Q: What does DFT (r2SCAN) give for intermetallic Pt8InAl2 (C2/m)?
A: The plasma frequency ωp is 3.83 eV, the RMS Fermi velocity is 3.85 ×10⁵ m/s, the resistivity–mean free path product (ρλ) is 14.5 ×10⁻¹⁶ Ω m², the min. plasma freq. is 3.44 eV, the maximum Drude plasma frequency is 4.36 eV and the figure of merit ρλ along the optimal transport axis is 11.7 ×10⁻¹⁶ Ω m².

Q: What does DFT (r2SCAN) give for NH4CsF2 (Pnma)?
A: The V/N is 12.7 A^3/atom.

Q: What does r2SCAN+rVV10 give for La4P2SeBr (P2/m)?
A: The reflection dip wavelength λ_dip is 610 nm and the R at the reflectance dip is 8 %.

Task: estimate the hybrid DFT (HSE06) result for BaTb2PdO5 (P4/mbm) (remark: 4f levels left out).
Answer: theoretical electronic band gap 3.93 eV

Task: estimate the DFT (r2SCAN) result for intermetallic CaZr2Rh3 (P4/mmm).
Answer: plasma frequency ωp 4.22 eV, RMS Fermi velocity 5.06 ×10⁵ m/s, resistivity–mean free path product (ρλ) 15.2 ×10⁻¹⁶ Ω m², min. plasma freq. 3.64 eV, maximum Drude plasma frequency 5.19 eV and figure of merit ρλ along the optimal transport axis 11.2 ×10⁻¹⁶ Ω m²

Task: estimate the DFT (r2SCAN) result for Rh2NbIn (P4/mmm).
Answer: V/N 16.1 A^3/atom

Task: estimate the r2SCAN+U result for MnSO3 (manganous sulfite) (P2_1/c).
Answer: maximum spin moment within an atomic sphere 4.26 μB and energy change from the most favourable altermagnetic order to the most favourable competing order -2.2 meV per magnetic atom

Q: What does DFT (r2SCAN) give for La3Ag3Au2 (P-62m)?
A: The bulk modulus B0 is 67 GPa.

Task: estimate the DFT (r2SCAN) result for intermetallic YRh2Zn2 (P4/mbm).
Answer: second-order elastic constant C11 222 GPa, second-order elastic constant C12 134 GPa, second-order elastic constant C13 81.1 GPa, second-order elastic constant C33 239 GPa, second-order elastic constant C44 55.0 GPa and second-order elastic constant C66 51.0 GPa

Q: What does r2SCAN+U give for K2Co3(SO4)3(OH)2·2H2O (Cmc21)?
A: The net spin moment is 0.10 Bohr magnetons per atom.

Q: What does DFT (r2SCAN) give for Pt4AuZn10 (R-3m)?
A: The Pt 5d partial density of states at the Fermi level per eV per Pt atom is 0.14, the Au 5d partial density of states at the Fermi level per eV per Au atom is 0.046 and the Zn 3d partial density of states at the Fermi level per eV per Zn atom is 0.007.

Q: What does DFT (r2SCAN) give for LaRuIn4 (Cmcm)?
A: The lanthanum 5d occupation number per atom is 2.2, the DOS-weighted average of E − EF over occupied La 5d states is -2.05 eV, the lanthanum 4f occupation number per atom is 0.2, the DOS-weighted average of E − EF over occupied La 4f states is -1.19 eV, the ruthenium 4d occupation number per atom is 7.6 and the DOS-weighted average of E − EF over occupied Ru 4d states is -1.58 eV.